At the r²SCAN with HSE06 band edges level, the point defect Hf_C in 3C-silicon carbide (remark: a charge may not be stable) shows a highest thermodynamically stable charge state of 4 e.

According to HSE, Er on W's site in 2H-WS2 (space group P63/mmc) (remark: not checked against measurements) has a highest thermodynamically stable charge state of 0.00 e.

According to DD-RSH-CAM, the point defect Er_Si in diamond cubic silicon (space group No. 227) (remark: this method missed its lab check) has a highest thermodynamically stable charge state of 1 e and a lowest stable defect charge state of -1 e.

At the r²SCAN with HSE06 band edges level, the point defect Ru_Cd in hawleyite (cadmium sulfide) shows a highest thermodynamically stable charge state of 2 e and a lowest stable defect charge state of 0.00 e.